Formula, Symmetry, System, Functional, Remark, Result
trigonal SbAuNiSn, P3m1, -, SCAN+rVV10, -, DOS near EF (about ±0.2 eV) 0.388 states/eV per atom; avg. Fermi velocity vF 7.659 10⁵ m/s
TaHfC2, R3m, -, BEEF-vdW, -, DOS near EF (about ±0.2 eV) 0.426 states/eV per atom; avg. Fermi velocity vF 3.997 10⁵ m/s
LaV2Si2C, P4/mmm, -, BEEF-vdW, -, DOS near EF (about ±0.2 eV) 0.643 states/eV per atom
tetragonal La2N, P4/mmm, on the lattice of La2O, GGA-PBEsol, -, DOS near EF (about ±0.2 eV) 0.710 states/eV per atom; avg. Fermi velocity vF 5.060 10⁵ m/s; orientationally averaged unscreened plasma frequency 5.348 eV; intraband plasma frequency ωp (E ∥ ab) 5.375 eV; unscreened plasma frequency along c 5.293 eV; (ρλ)_avg over directions 10.76 10⁻¹⁶ Ω m²
tetragonal WTa2B2, P4/mbm, -, GGA-PBEsol, -, DOS near EF (about ±0.2 eV) 0.222 states/eV per atom; arithmetic mean of the Voigt and Reuss shear moduli 222.6 GPa; aggregate Young's modulus Y (VRH) 538.1 GPa; elastic stiffness coefficient c11 623.7 GPa; elastic stiffness coefficient c12 132.1 GPa; elastic stiffness coefficient c13 179.2 GPa
hexagonal CdNaP, P-6m2, -, WC, -, DOS near EF (about ±0.2 eV) 0.041 states/eV per atom
Ag3Cu, I4/mmm, -, LDA (VWN), -, DOS near EF (about ±0.2 eV) 0.283 states/eV per atom; avg. Fermi velocity vF 12.48 10⁵ m/s
tetragonal CoNbSi2, P4/nmm, -, PBEsol+SOC, -, DOS near EF (about ±0.2 eV) 0.528 states/eV per atom
tetragonal Cu2Zr2GeSiSb2, P-4m2, -, r²SCAN, -, DOS near EF (about ±0.2 eV) 0.189 states/eV per atom
monoclinic Ga3AgLa2, Cm, -, AM05, -, DOS near EF (about ±0.2 eV) 0.513 states/eV per atom
tetragonal Au2SbCuIn2, P-4m2, -, r²SCAN-L, -, DOS near EF (about ±0.2 eV) 0.334 states/eV per atom
tetragonal ordered Hf0.5Ti0.5Au, P4mm, -0.75% biaxial strain in the (001) plane, r²SCAN, -, DOS near EF (about ±0.2 eV) 0.487 states/eV per atom; avg. Fermi velocity vF 4.631 10⁵ m/s; E(ε) − E(0) 1.186 meV/atom; average in-plane stress (σxx + σyy)/2 (tensile > 0) -1.460 GPa
Co2HfGa, P4/mmm, +3% biaxial strain in the (001) plane, r²SCAN, -, DOS near EF (about ±0.2 eV) 0.283 states/eV per atom; avg. Fermi velocity vF 4.724 10⁵ m/s; spin polarization near EF 85.66 %; maximum site-projected spin moment 0.791 μ_B; average in-plane stress (σxx + σyy)/2 (tensile > 0) -1.848 GPa
tetragonal Ga5FeLa, P4/mmm, -, TM, not the ground state; doubtful, DOS near EF (about ±0.2 eV) 0.489 states/eV per atom
tetragonal Ag4Au, I4/m, at 5 GPa, mBEEF, -, DOS near EF (about ±0.2 eV) 0.248 states/eV per atom
MgZrIrCo, F-43m, +1.5% biaxial strain in the (110) plane, MN15-L, -, DOS near EF (about ±0.2 eV) 0.335 states/eV per atom; avg. Fermi velocity vF 3.497 10⁵ m/s